Q: What does r2SCAN+U give for La2NiO4 (P42/ncm)?
A: The density ρ is 6.95 g/cm³ and the energy above the lowest-energy combination of other phases is 10 meV/atom.
Measurements on La2NiO4 (Fmmm) find a density of 7.02 g/cm³ (powder, 298 K, from literature cell parameters, X-ray density).